Computed values

With transition-state theory on optB88-vdW//r2SCAN+rVV10, we obtain for triisobutylaluminium adsorbed on a full inhibitor layer of butanethiol (bound by BuSH → C4H9S* + ½ H2; 5.7 per nm²), less one molecule per cell, on clean Ru(0001) surface (lateral cell area 1.57 nm², under 10 Pa of gas) (remark: not checked against measurements; with estimated vibrations) a common logarithm of the fraction of sites occupied by the intact molecule at equilibrium at 250 °C, disregarding reactions of -5.2. With transition-state theory on optB88-vdW//r2SCAN+rVV10, we obtain for Mo(CO)6 adsorbed on a full inhibitor layer of aniline (bound by aniline → C6H6N* + ½ H2; 4.5 per nm²) on bare (100) face of TiN (lateral cell area 1.78 nm², under 10 Pa of gas) (remark: not checked against measurements; with estimated vibrations) a common logarithm of the fraction of sites occupied by the intact molecule at equilibrium at 250 °C, disregarding reactions of -9.3. Calculations on ZrCl4 adsorbed on a full inhibitor layer of butanethiol (bound by BuSH + OH* → C4H9S* + H2O; 3.3 per nm²) on amorphous HfO2 surface with an OH density of 6.7 nm⁻² (lateral cell area 1.19 nm², under 10 Pa of gas) with transition-state theory on ωB97M-V//r2SCAN+rVV10 (remark: not checked against measurements; one patch of a glass that a learned potential made; with estimated vibrations) yield a common logarithm of the fraction of sites occupied by the intact molecule at equilibrium at 250 °C, disregarding reactions of 0.0. With transition-state theory on optB88-vdW//r2SCAN+rVV10, we obtain for isopropoxodimethylaluminium adsorbed on a full inhibitor layer of acetylacetone (enol) (bound by Hacac → C5H7O2* + ½ H2; 2.7 per nm²) on clean Cu(111) surface (lateral cell area 1.48 nm², under 10 Pa of gas) (remark: not checked against measurements; the inhibitors move aside, over an unknown barrier; with estimated vibrations) a common logarithm of the fraction of sites occupied by the intact molecule at equilibrium at 250 °C, disregarding reactions of -1.1. With transition-state theory on rev-vdW-DF2//r2SCAN+rVV10, we obtain for H2 adsorbed on a full inhibitor layer of octylphosphonic acid (bound by OctPO3H2 + OH* → PC8H18O3* + H2O; 4.1 per nm²) on amorphous SiO2 with 4.1 OH per nm² (1.45 nm² cell, gas at 10 Pa) (remark: r2SCAN+rVV10 missed its lab check on layers' densities and losses; one patch of a glass that a learned potential made; the reference surface relaxed to a lower form; the slab has a lower form) a common logarithm of the fraction of sites occupied by the intact molecule at equilibrium at 250 °C, disregarding reactions of -8.6. With transition-state theory on r2SCAN+rVV10, we obtain for triisobutylaluminium adsorbed on a full inhibitor layer of butanethiol (bound by BuSH → C4H9S* + ½ H2; 6.1 per nm²), less one molecule per cell, on clean W(110) surface (lateral cell area 1.48 nm², under 10 Pa of gas) (remark: not checked against measurements; the reference layer relaxed to a lower form; with estimated vibrations) a common logarithm of the fraction of sites occupied by the intact molecule at equilibrium at 250 °C, disregarding reactions of -9.4. With transition-state theory on ωB97M-V//r2SCAN+rVV10, we obtain for MoO2Cl2 adsorbed on a full inhibitor layer of ethanol (bound by EtOH + OH* → C2H5O* + H2O; 3.4 per nm²) on amorphous MoO3 with 4.1 × 10¹⁴ OH/cm² (model of Mo native oxide) (lateral cell area 1.46 nm², under 10 Pa of gas) (remark: not checked against measurements; one patch of a glass that a learned potential made; with estimated vibrations) a common logarithm of the fraction of sites occupied by the intact molecule at equilibrium at 400 °C, disregarding reactions of -8.6. With transition-state theory on optB88-vdW//r2SCAN+rVV10, we obtain for Mo(CO)6 adsorbed on a full inhibitor layer of (dimethylamino)dimethyl(octyl)silane (bound by SiMe2(nOct)(NMe2) → SiC12H28N* + ½ H2; 2.6 per nm²) on clean Mo(110) surface (lateral cell area 1.54 nm², under 10 Pa of gas) (remark: not checked against measurements; with estimated vibrations) a common logarithm of the fraction of sites occupied by the intact molecule at equilibrium at 250 °C, disregarding reactions of -5.9.